Task: estimate the hybrid DFT (HSE06) result for K2 Na2 Np1 S4 (C2/m).
Answer: calculated min. direct gap 2.78 eV